We ran DFT-HSE06 on an Ag dopant on a Pd site in orthorhombic KNaPdSe<sub>2</sub> in Cmc2<sub>1</sub>, #36 (1 out of 6) (remark: doubtful) and found that its calculated largest gap near E<sub>F</sub> is 0.830 eV.
We ran r2SCAN-L on Pb substituting for Ag (next to 5 Ag and 5 Sc) in Sc2AuAg3 in P4mm (1 in 12) and found that its electronic DOS in a window of about ±0.4 eV centered on the Fermi energy is 0.339 states/eV per atom.
We ran DFT-r2SCAN on a W dopant on a vanadium site in tetragonal scheelite BiVO<sub>4</sub> (1 out of 4) and found that its calculated largest gap near E<sub>F</sub> is 2.158 eV and its calculated ε(lowest unoccupied) − ε(highest occupied) is 0.000 eV.
When a neutral S vacancy defect (site 2 of 3) in trigonal Hf<sub>3</sub>Sn<sub>2</sub>S<sub>3</sub>Se<sub>7</sub> in P3m1, #156 (supercell size: 45 atoms) is calculated with r2SCAN+D3(BJ) (remark: doubtful: the moment doesn't fit the electron count, so bands are partly filled on this k-mesh), the total spin moment per cell is 1.381 μ_B and the largest local magnetic moment (spin contribution) is 0.224 μ_B.
We ran vdW-DF3-opt2 on BaSnNb2O8 in C2/m and found that its calculated energy band gap is 4.2 eV.
We ran PBEsol+SOC on monoclinic MnCo<sub>4</sub>Ni<sub>2</sub> in Cm, #8 and found that its electronic DOS in a window of about ±0.4 eV centered on the Fermi energy is 1.372 states/eV per atom, its largest local magnetic moment (spin contribution) is 1.638 μ_B and its magnitude of the largest atomic orbital magnetic moment is 0.070 μ_B.
We ran MACE-MPA-0 (machine-learned potential) on a Ba dopant on a Cs site in tetragonal Cs<sub>2</sub>ZrBr<sub>5</sub>I in I4mm, #107 (1 out of 8) and found that its energy of substitution is -0.9 eV.
We ran DFT-r2SCAN on a neutral H interstitial defect in rhombohedral Y<sub>8</sub>SbAs<sub>3</sub>Te<sub>4</sub> in R-3m, #166 (supercell size: 32 atoms) and found that its electronic DOS in a window of about ±0.4 eV centered on the Fermi energy is 0.344 states/eV per atom.
We ran DFT-PBEsol on neutral Sc on the Ge site in tetragonal ScZn<sub>2</sub>Ge in P4/mmm, #123 (supercell size: 32 atoms) and found that its electronic DOS in a window of about ±0.4 eV centered on the Fermi energy is 0.433 states/eV per atom.
When a neutral Na vacancy defect (site 2 of 3) in rhombohedral Na<sub>3</sub>HgF<sub>6</sub> in R3, #146 (supercell size: 30 atoms) is calculated with DFT-r2SCAN (remark: doubtful: the average over energy may be far from the value at the Fermi level itself, and can even change the other way), the electronic DOS in a window of about ±0.4 eV centered on the Fermi energy is 0.572 states/eV per atom.
We ran DFT-r2SCAN on a neutral Pt vacancy defect in orthorhombic Y<sub>2</sub>PtSi in Amm2, #38 (vs. pure elements, 24 atoms/cell) and found that its formation energy E<sub>f</sub> is 2.8 eV.
We ran DFT-r2SCAN on monoclinic Ta<sub>4</sub>Nb<sub>2</sub>V in P2<sub>1</sub>/m, #11 and found that its electronic DOS in a window of about ±0.4 eV centered on the Fermi energy is 1.321 states/eV per atom.
When trigonal RbMgSbBr<sub>6</sub> in P312, #149 is calculated with optB88-vdW, the calculated largest gap near E<sub>F</sub> is 3.044 eV and the calculated ε(lowest unoccupied) − ε(highest occupied) is 3.044 eV.
When a Ta dopant on a W site in tetragonal VWCr<sub>2</sub> in P4/mmm, #123 (1 out of 8) is calculated with DFT-HSE06, the energy of substitution is 0.2 eV.
We ran DFT-PBEsol on the phi-AgIn<sub>2</sub>(1 0 0) surface (film thickness 6.8 Å) and found that its vacuum work function is 4.1 eV.
We ran DFT-r2SCAN on a Ca dopant on an Y site (next to 1 Ni and 6 Pt) in monoclinic Y<sub>3</sub>Pt<sub>2</sub>Ni in P2<sub>1</sub>/m, #11 (1 out of 12) and found that its electronic DOS in a window of about ±0.4 eV centered on the Fermi energy is 0.601 states/eV per atom.
We ran DFT-r2SCAN on hexagonal InVSe<sub>2</sub> in P-6m2, #187 and found that its a-axis lattice constant is 3.336 Å and its c lattice constant is 9.032 Å.
When monoclinic V<sub>3</sub>Mo<sub>5</sub>N<sub>8</sub> in P2/m, #10 is calculated with HSE03, the electronic DOS in a window of about ±0.4 eV centered on the Fermi energy is 0.314 states/eV per atom.
When tetragonal Mo<sub>3</sub>B<sub>2</sub> in P4/mbm, #127 is calculated with SCAN+rVV10, the electronic DOS in a window of about ±0.4 eV centered on the Fermi energy is 0.482 states/eV per atom.
When Pd substituting for Fe (15-fold site) in Fe5Si3 in P63/mcm (1 in 20) is calculated with DFT-r2SCAN, the energy of substitution is -0.6 eV.
We ran DFT-PBEsol on a Pt dopant on an Au site (site 3 of 4) in tetragonal Au<sub>9</sub>CuIn<sub>2</sub> in P4/mmm, #123 (1 out of 18) and found that its electronic DOS in a window of about ±0.4 eV centered on the Fermi energy is 0.325 states/eV per atom.
When the trigonal Ta<sub>2</sub>V<sub>2</sub>CN<sub>3</sub>(11-20) surface in P3m1, #156 (film thickness 4.7 Å) is calculated with HSE12 (remark: doubtful: it includes the strain energy of another functional's geometry), the surface energy γ is 1.2 J/m².
We ran r2SCANh on a Rh dopant on a Mo site in 2H-MoSe<sub>2</sub> in P6<sub>3</sub>/mmc, #194 (1 out of 8) and found that its total spin moment per cell is 3 μ_B and its largest local magnetic moment (spin contribution) is 1.014 μ_B.
We ran PET-OMat-S (machine-learned potential) on a substitutional S impurity in rhombohedral graphite (C) in R-3m, #166 (1 out of 50) (remark: doubtful: it includes the strain energy of another functional's geometry) and found that its energy of substitution is 3.6 eV.